DFT results

Au3 Cl3 Cs3 K1 Rb2 in Cm
functional: PBEsol
atomic volume: 39.4 Å^3/atom

Al1 Na1 Po2 in I4/mcm
functional: vdW-DF-C09
atomic volume: 30.6 Å^3/atom

Rb2PdF2Br2 in Pmm2
functional: r2SCAN
atomic volume: 27.7 Å^3/atom

TaMoNiPt intermetallic in Pmmm
functional: PET-OMat-S (machine-learned potential)
atomic volume: 14.9 Å^3/atom